cubic ZrHg<sub>3</sub> in Pm-3m, #221 by DFT (r2SCAN) -> Zr 4d PDOS per atom integrated over occupied states 3.6, centroid of the occupied Zr 4d PDOS (E<sub>F</sub> = 0) -1.52 eV, Hg 5d PDOS per atom integrated over occupied states 9.9, centroid of the occupied Hg 5d PDOS (E<sub>F</sub> = 0) -7.48 eV
triclinic TiV<sub>3</sub>O<sub>8</sub> in P1, #1 by r2SCAN+U -> electron DOS mass m<sub>de</sub> 2.8 m_0, conduction band effective density of states N<sub>c</sub> at 300 K 1.2e+20 cm^-3, energy offset of the next same-spin conduction band 0.02 eV, energy separation to the opposite-spin conduction band minimum 0.84 eV, effective mass of holes 3.0 m_0, m*<sub>DOS</sub>,h 3.3 m_0
AuInS2 in Pccm by r2SCAN+rVV10 -> indium electric field gradient (V<sub>zz</sub>) -7.24 ×10²¹ V/m², η<sub>Q</sub>(In) 0.67, abs(C<sub>Q</sub>) for In 135 MHz, max. NQR freq. (In) 21.7 MHz, sulfur electric field gradient (V<sub>zz</sub>) -4.30 ×10²¹ V/m², η<sub>Q</sub>(S) 0.29
trigonal Tl<sub>3</sub>SrMn<sub>2</sub>Cl<sub>9</sub> in P-3m1, #164 by hybrid DFT (HSE06) -> theoretical minimum direct band gap 4.74 eV, bandgap calculated with spin–orbit coupling (SOC) 4.39 eV